First-principles data

Q: What does r2SCAN give for the (0001) surface of 2H-MoTe2 in P63/mmc?
A: The surface energy per unit area is 0.04 J/m².

Task: estimate the r2SCAN result for Ca4CdO5(001) surface in I4/m.
Answer: surface energy per unit area 0.78 J/m²

Task: estimate the r2SCAN result for the (001) surface of Cs3BP2 in C2/c.
Answer: surface energy per unit area 0.22 J/m²

Q: What does r2SCAN give for ZrBeSi(11-24) surface in P63/mmc?
A: The surface energy per unit area is 2.18 J/m².

Q: What does r2SCAN give for ordered PtSe0.5S0.5(110) surface in P-4m2?
A: The surface energy per unit area is 0.99 J/m².

Q: What does r2SCAN give for MnGa2(001) surface in P-1?
A: The surface energy per unit area is 0.89 J/m².

Task: estimate the r2SCAN result for the (13-1) surface of Cu2GeTeS2 in Cc.
Answer: surface energy per unit area 0.35 J/m²

Q: What does r2SCAN+rVV10 give for NiSn15Te16(021) surface in R3m?
A: The surface energy per unit area is 0.34 J/m².

Q: What does r2SCAN give for HfCu2P2(10-13) surface in P-3m1?
A: The surface energy per unit area is 0.88 J/m².

Task: estimate the r2SCAN result for the (10-14) surface of W6Fe7 in R-3m.
Answer: surface energy per unit area 3.09 J/m²

Q: What does r2SCAN give for the (110) surface of Sc3Ag4Al4 in Immm?
A: The surface energy per unit area is 1.31 J/m².

Q: What does r2SCAN+rVV10 give for BiCuOS(114) surface in P4/nmm?
A: The surface energy per unit area is 0.82 J/m².

Q: What does r2SCAN give for inverse perovskite Ba3PbO(210) surface?
A: The surface energy per unit area is 0.63 J/m².

Task: estimate the r2SCAN result for the (121) surface of Mo2RuB2 in Pnnm.
Answer: surface energy per unit area 3.09 J/m²

Q: What does r2SCAN give for Sr3In2P4(100) surface in Pnnm (remark: may be polar)?
A: The surface energy per unit area is 0.76 J/m².

Q: What does r2SCAN give for the (010) surface of YSn2 in Cmcm?
A: The surface energy per unit area is 0.95 J/m².

Task: estimate the r2SCAN+rVV10 result for TaW(110) surface in Cmmm.
Answer: surface energy per unit area 3.72 J/m²

Task: estimate the r2SCAN result for ordered In0.5GaAl0.5O3(013) surface in Pna21 (remark: may be polar).
Answer: surface energy per unit area 1.48 J/m²

Q: What does r2SCAN give for Th2NiRu(20-1) surface in P21/m (without spin polarization)?
A: The surface energy per unit area is 1.20 J/m².

Q: What does r2SCAN give for Sr2Sc2O5(110) surface in Pbam?
A: The surface energy per unit area is 1.00 J/m².

Task: estimate the r2SCAN result for LaSb3Se6(100) surface in P21/m.
Answer: surface energy per unit area 0.17 J/m²

Q: What does r2SCAN give for the (10-10) surface of 2H-YCuO2 in P63/mmc?
A: The surface energy per unit area is 0.87 J/m².

Task: estimate the r2SCAN result for the (10-11) surface of ThMn2Co3 in P6/mmm.
Answer: surface energy per unit area 1.88 J/m²

Task: estimate the r2SCAN result for LaPO4(011) surface in P21/c.
Answer: surface energy per unit area 0.62 J/m²

Task: estimate the r2SCAN result for TaIr2Zn(213) surface in I4/mmm.
Answer: surface energy per unit area 2.62 J/m²

Q: What does r2SCAN give for the (0001) surface of AgSbTe2 in R-3m?
A: The surface energy per unit area is 0.30 J/m².

Task: estimate the r2SCAN+rVV10 result for the (211) surface of Co8Pt in I4/mmm.
Answer: surface energy per unit area 2.82 J/m²

Q: What does r2SCAN give for the (116) surface of NbCoRu in I4mm?
A: The surface energy per unit area is 2.64 J/m².

Task: estimate the r2SCAN result for the (100) surface of A15 V3Sb in Pm-3n.
Answer: surface energy per unit area 2.23 J/m²

Task: estimate the r2SCAN+rVV10 result for RbSeS4(010) surface in P-1.
Answer: surface energy per unit area 0.22 J/m²

Task: estimate the r2SCAN result for Li2Mg6Al(13-1) surface in C2/m.
Answer: surface energy per unit area 0.63 J/m²

Task: estimate the r2SCAN+rVV10 result for Ga2SbSe(210) surface in P4/mmm (remark: perhaps lowered by a distortion).
Answer: surface energy per unit area 0.52 J/m²